{"compound": "bcc W", "method": "CHGNet 0.3.0 (machine-learned potential)", "polycrystalline shear modulus in the Voigt-Reuss-Hill approximation [GPa]": 53.59, "modulus of elasticity (Hill average) [GPa]": 150.6, "elastic stiffness c11 [GPa]": 321.3, "elastic stiffness c12 [GPa]": 235.7, "elastic stiffness c44 [GPa]": 62.30, "Poisson's ratio (Voigt–Reuss–Hill average)": 0.405, "measured": "shear modulus 150 GPa (approximate), Young's modulus 405 GPa (298 K, fibre), C11 517 GPa (bcc, single crystal), C12 198 GPa (bcc, single crystal, 298 K), C44 160 GPa (bcc), Poisson's ratio 0.284 (bcc, 293 K)"}
{"compound": "Ge₂SSe", "space_group": "Pmn2₁", "system": "-0.5% (010) biaxial strain", "method": "rev-vdW-DF2", "lattice constant a [Å]": 3.766, "lattice constant b [Å]": 10.84, "c [Å]": 4.333, "theoretical density [g/cm3]": 4.814, "mean nearest-neighbour distance [Å]": 2.512, "shortest S nearest-neighbour distance [Å]": 2.445}
{"compound": "rock salt NaBr", "system": "external pressure of 6 GPa", "method": "GGA-PBE", "lattice constant a [Å]": 5.660, "theoretical density [g/cm3]": 3.770, "mean nearest-neighbour distance [Å]": 2.830, "shortest Br nearest-neighbour distance [Å]": 2.830, "distance from Br to its farthest first-shell neighbor [Å]": 2.830, "volume change [%]": -17.80, "measured": "NaBr (Fm-3m) at ambient pressure: density 3.2 g/cm³ (single crystal, 293 K); NaBr (NaCl structure, Fm-3m) at ambient pressure: a = 5.977 Å (299 K)"}
{"compound": "AgGaS2", "space_group": "R3m", "method": "MACE-MPA-0 (machine-learned potential)", "enthalpy of formation [eV/atom]": -0.35, "measured": "AgGaS2 (I-42d): formation enthalpy -302.8 kJ/mol (298 K, EMF)"}